Computed values

Calculations on Cl on O's site next to Zn on Al's site in alpha-Al2O3 (R-3c) (charge 0, atom: Al with 5 O at 1.78 to 2.01 Å and 1 Cl at 2.13 Å, 2.1 Å from the defect) with r²SCAN yield a QTAIM atomic charge of Al in the ground state of 2.50 e and a shift in the QTAIM atomic charge of Al from its value in the defect-free crystal of -0.02 e. With r²SCAN, we obtain for Li on Al's site next to a vacancy of N in wurtzite AlN (P63mc) (charge -1) (remark: the vacancy's electrons may be shared out unevenly) a mean Bader charge per atom for 2 Al atoms lying 3.6 Å from the defect center of 2.40 e and a mean Bader charge per atom for 2 Al atoms lying 3.8 Å from the defect center of 2.40 e.